Simulation summary

According to MACE-MPA-0 (machine-learned potential), WH in P63/mmc (-1.5% biaxial strain in the (0001) plane) has a lowest optical phonon at the zone centre (negative if imaginary) of 115.5 cm⁻¹.